Simulation summary

PBEsol predicts that C in Fd-3m (under a constant hydrostatic pressure of 4 GPa, in tension along [111], other stresses relaxed, stress and strain counted from the hydrostatic state) has a tensile Cauchy stress σ at a strain of 1% of 12.0 GPa, a tensile Cauchy stress σ at a strain of 2.5% of 28.6 GPa, a tensile Cauchy stress σ at a strain of 5% of 52.5 GPa, a tensile Cauchy stress σ at a strain of 7.5% of 71.4 GPa, a tensile Cauchy stress σ at a strain of 10% of 85.0 GPa and a tensile Cauchy stress σ at a strain of 12.5% of 92.6 GPa. r2SCAN gives Cr on Al's site at the antiphase boundary on (112) in nickel monoaluminide (NiAl) in Pm-3m (R = 1/2[11-1]) (remark: this method probably overstates the magnetism) a Bader charge of Cr at the site nearest the fault plane of 0.42 e, a nearest-neighbor distance of Cr on the site nearest the fault plane of 2.499 angstrom, a chromium Bader net charge away from the fault (bulk-like site) of 0.68 e, a d_NN(Cr) far from the fault of 2.522 angstrom and a V_rel (far from the fault) of 1.4 Å3. r2SCAN on HSE06 geometries gives H_i-Al_Si in disilicon dinitride oxide (Si2N2O) in Cmc2_1 (charge +1, spin 1/2, about C1 symmetry, nucleus: Si with 1 O at 1.60 Å and 3 N at 1.70 to 1.77 Å, 1.77 Å from the atom with the most spin) (remark: the isotropic part lacks core polarization) an isotropic part of the ²⁹Si hyperfine tensor of 21.3 MHz and a silicon-29 dipolar hyperfine coupling constant (A∥ − A_iso)/2 of -0.30 MHz. r2SCAN gives an In atom (bonded to 5 O; to 4 O without the defect; 2.86 Å from the defect) at interstitial H (charge -1; as a hydroxyl; nearest metals Ga at 2.3 Å, Ga at 2.8 Å, In at 2.9 Å, Zn at 2.9 Å and In at 3.3 Å) in a-In–Ga–Zn–O with cation ratio In:Ga:Zn = 2:2:1 (remark: not checked against measurements; a learned potential made the glass; metals trap two of the electrons, and in HSE06 such forms are almost never as stable as charge +1; includes a lasting rearrangement of the glass; without the cell's charged background, about 0.2 eV higher per unit of positive charge; with the core hole its sign may differ) an initial-state chemical shift of the In 1s binding energy from its mean in the defect-free film of -0.36 eV and a change in the atom's initial-state In 1s binding energy on introducing the defect of -0.25 eV. rev-vdW-DF2 predicts that substitutional Ag at the Pt site 4.0 Å below the Si-terminated PtSi(011) surface (unit cell with b < a < c) has a h_Ag above the clean-surface top atomic plane of -3.84 angstrom, an off-centre displacement of the silver atom of 0.15 angstrom, an Ag–Si nearest-neighbour distance of 2.50 angstrom, an Ag–Pt nearest-neighbour distance of 2.81 angstrom, a Bader charge of the silver atom of -0.17 e and a largest shift in a host atom's position of 0.09 angstrom. RPBE+D4 gives interfacial Ag in the Cu(111)/two-layer graphene coincidence supercell (interfacial area of 0.66 nm² per solute, 12:13 surface-cell matching, rotated 16.1°, strains of -1.5% and -1.5% applied to the graphene) (remark: the same calculation in r2SCAN missed its lab check; an idealized interface, with no sites tried inside the graphene) a change in ideal work of separation per segregant atom, Rice-Wang thermodynamic model, segregant on the Cu fracture surface (negative if embrittling) of 0.03 eV. rev-vdW-DF2 predicts that W(CO) adsorbed on W(110) has a shortest W_ads–W_surf distance of 2.48 angstrom, a closest C(ads)–W(surf) contact of 1.99 angstrom, a W–C bond distance in the adsorbate of 2.19 angstrom, a W–O bond distance in the adsorbate of 2.35 angstrom and a C–O bond distance in the adsorbate of 1.22 angstrom. LAK on r2SCAN geometries gives an O atom (bonded to 3 In; 3.57 Å from the defect) at an O vacancy holding one H (charge -1; as H on metal; the missing O was bonded to 2 In and 2 Zn; nearest metals In at 1.5 Å, In at 2.1 Å, Zn at 2.5 Å, Zn at 2.6 Å and Ga at 3.9 Å) in low-density non-crystalline InGaZnO4 (mass density 5.24 g/cm³) (remark: such values missed their lab check; a learned potential made the glass; metals trap two of the electrons, and in HSE06 such forms are almost never as stable as charge +1) a ¹⁷O quadrupole coupling constant (C_Q) of 4.35 MHz. PBE0-D3(BJ)//ωB97X-D3(BJ) predicts that the gas-phase dissociative electron attachment e⁻ + SnMe2(tBu) → SnMe(tBu) + CH3⁻ (remark: not checked against measurements) has a thermodynamic threshold (T = 0 K) of 1.84 eV. r2SCAN+rVV10 predicts that the reaction Si-C + HBr → Si-Br + H-C of one molecule with one Si-C bond in amorphous SiBCN containing 8 atomic percent hydrogen (modeled as Si28B24N54C8H10) (averaged over 2 representative bonds) (remark: this method missed its lab check on reaction energies; the glass is a bond-switching model; this glass's gap and easiest reactions may be those of defects; many such bonds gave no path) has an E(product) − E(empty glass) − E(free molecule) of -0.84 eV. transition-state theory on RPBE with r2SCAN+rVV10's prefactor gives a single molybdenum adatom on Cu(100) whose surface layer is a quarter Ag (remark: not checked against measurements; the adatom is metastable, as it's lower once it enters or rearranges the surface; the added element's arrangement is assumed) a site-to-site jump frequency per path along the easiest direction at 25 °C of 370000 s⁻¹, a site-to-site jump frequency per path along the easiest direction at 100 °C of 9.2e+06 s⁻¹, a site-to-site jump frequency per path along the easiest direction at 250 °C of 3.7e+08 s⁻¹ and a site-to-site jump frequency per path along the easiest direction at 400 °C of 2.8e+09 s⁻¹. PBE0-D3(BJ) predicts that the gas-phase reaction [ZnCl(NEt2)]2 → 2 ZnCl(NEt2) (remark: not checked against measurements) has a ΔH_298K of dissociation of 165.4 kJ mol⁻¹ and an entropy change of the reaction at 298 K and 1 bar of 198 J/(mol K). LDA gives wz-AlN:Ca,Ti with 16.7% Ca and 16.7% Ti as percentages of all cation sites ((0001) thin film under +2% biaxial strain, one quasirandom Al32Ca8Ti8N48 supercell, monodomain state) (remark: the same calculation in r2SCAN+rVV10 missed its lab check) an effective piezoelectric coefficient d33,f of a clamped film along the film normal of 12.06 pm/V. ωB97M-V//r2SCAN+rVV10 gives the ligand transfer Cl* + CF3COOH → CF3COO* + HCl, which hands CF3COO to a top Cu atom (originally bonded to 3 Cl) on (110) CuCl surface (1.60 nm² surface cell) (remark: not checked against measurements; the whole slab distorted, so it may not be the real surface) an adsorption energy of the unreacted molecule (negative = exothermic) of -0.68 eV and a reaction energy from the separated reactants to the separated products, in the surface's lowest form found of 0.87 eV. ωB97M-V/C-PCM//B3LYP-D4 gives the aqueous reaction H2O + H16Si10 (SMILES [SiH2]1[SiH]2[SiH2][SiH]3[SiH2][SiH]1[SiH2][SiH]([SiH2]2)[SiH2]3) → H16OSi10 (SMILES O[Si]12[SiH2][SiH]3[SiH2][SiH]([SiH2][SiH]([SiH2]3)[SiH2]1)[SiH2]2) + H2 (1 molar in pure water, molecules treated as undissociated, explicit solvent omitted) (remark: checked against only a few measurements) a Gibbs free energy of reaction at 25 °C of -44.7 kJ mol⁻¹. ωB97M-V//ωB97X-D3(BJ) gives dissociative electron attachment to gas-phase SnH2Cl2 yielding SnHCl2⁻ + H (remark: not checked against measurements) a thermodynamic threshold (T = 0 K) of -0.21 eV.